Simulation summary

WV₃S₄Te₄ (P3m1, trigonal) was studied in rVV10, where its formation energy equals -0.50 eV per atom.
ordered ZrS₀.₅Te₁.₅ (P3̄m1, trigonal) was studied in rev-vdW-DF2, where its formation energy equals -0.97 eV per atom.
Within MACE-MPA-0 (machine-learned potential), Nb3Mo3CuAl (R3) is found to have a formation energy of -0.10 eV per atom.
Within vdW-DF-C09, LaYSc2O6 (R32) (remark: doubtful: it includes the strain energy of another functional's geometry) is found to have a formation energy of -3.92 eV per atom.
PtNi₃Si₄ (Pmc2₁, orthorhombic) was studied in SevenNet-l3i5 (machine-learned potential), where its formation energy equals -0.56 eV per atom.
zirconium thallium carbide (P6₃/mmc, hexagonal) was studied in PBEsol, where its formation energy equals -0.74 eV per atom.
SnSiO4 (P-3m1) was studied in PBEsol, where its formation energy equals -1.90 eV per atom.
Within PW91, Ba₂TiNbO₆ (P4/mmm, tetragonal) (remark: doubtful: it includes the strain energy of another functional's geometry) is found to have a formation energy of -3.11 eV per atom.
Within PET-OMat-S (machine-learned potential), Nb2CoCuSn2 (P3m1) is found to have a formation energy of -0.05 eV per atom.
Within MACE-MPA-0 (machine-learned potential), Sn3Ta3C4Ge2 (P3m1) (remark: doubtful: it includes the strain energy of another functional's geometry) is found to have a formation energy of 0.44 eV per atom.
Within PBE, PbSnPBi (R3m) is found to have a formation energy of 0.23 eV per atom.
GaBP₂ (P3̄m1, trigonal) was studied in PET-OMat-S (machine-learned potential) (remark: doubtful: it includes the strain energy of another functional's geometry), where its formation energy equals 0.27 eV per atom.